{"compound": "SiGeO4", "space_group": "P1", "system": "at 2 GPa", "method": "HSE06+BSE", "binding energy of the lowest direct exciton [eV]": 1.145, "energy of the lowest bright exciton [eV]": 5.527, "refractive index at 589 nm with excitons": 1.709}